Calculated properties

Within PBEsol on r2SCAN geometries, germanium in place of an zirconium atom in amorphous Ru<sub>50</sub>Zr<sub>50</sub> (mean value over the sites sampled) (remark: not checked against measurements; a learned potential made the glass; only 1 site gave a value; sites were chosen for an easy hop of the host's atom) is found to have a binding energy with an adjacent zirconium vacancy, positive when binding is favorable of 0.13 eV and an energy barrier for hopping into an adjacent Zr vacancy of 0.25 eV.

Within PBEsol on r2SCAN geometries, B on Zr's site in amorphous ZrB2 (mean over sites) (remark: not checked against measurements; a learned potential made the glass; some hops differ from the host atom's; some hops don't start from their lowest state; sites were chosen for an easy hop of the host's atom) is found to have a binding energy with an adjacent zirconium vacancy, positive when binding is favorable of -0.02 eV and a ΔQ relative to Zr self-diffusion (ΔE<sub>m</sub> − E<sub>b</sub>, vacancy mechanism, E<sub>b</sub> > 0 for attraction) of -0.58 eV.

Within RPBE on r2SCAN geometries, titanium in place of an zirconium atom in amorphous Ru<sub>50</sub>Zr<sub>50</sub> (mean value over the sites sampled) (remark: not checked against measurements; a learned potential made the glass; only 1 site gave a value; sites were chosen for an easy hop of the host's atom) is found to have a binding energy with an adjacent zirconium vacancy, positive when binding is favorable of -0.14 eV and an energy barrier for hopping into an adjacent Zr vacancy of 0.35 eV.

rhodium in place of an zirconium atom in amorphous ZrB<sub>2</sub> (mean value over the sites sampled) was studied in r2SCAN (remark: not checked against measurements; a learned potential made the glass; some hops differ from the host atom's; sites were chosen for an easy hop of the host's atom), where its binding energy with an adjacent zirconium vacancy, positive when binding is favorable equals 0.04 eV and its ΔQ relative to Zr self-diffusion (ΔE<sub>m</sub> − E<sub>b</sub>, vacancy mechanism, E<sub>b</sub> > 0 for attraction) equals 0.14 eV.

Re on Zr's site in amorphous Ru50Zr50 (mean over sites) was studied in PBEsol on r2SCAN geometries (remark: not checked against measurements; a learned potential made the glass; only 1 site gave a value; sites were chosen for an easy hop of the host's atom), where its binding energy with an adjacent zirconium vacancy, positive when binding is favorable equals -0.03 eV and its energy barrier for hopping into an adjacent Zr vacancy equals 0.82 eV.